Simulation summary

## Mg2Cd2HgSeTe4 (space group Cm)
optPBE-vdW results
heat of formation: -0.59 eV atom⁻¹

## Mo3WO12 (space group Cm), external pressure of 4 GPa
HSE results
theoretical band gap E_g: 2.32 eV

## YScAg2 (space group Fm-3m)
DFT-LDA results
mean atomic volume: 20.4 Å^3/atom

## Sr2CdTeO6 (space group Fm-3m)
mBEEF results
harmonic mean of the directional hole effective masses: 1.389 m_0